{"compound": "Si: silicon with 2 Sn added and 3 Si removed, structure 1195c1", "method": "PBEsol", "energy relative to the starting structure [eV]": -0.41}